Calculated properties

In7AlN8 (space group Pm); GFN1-xTB (tight binding); elastic-constant Debye temperature TD: 296.6 K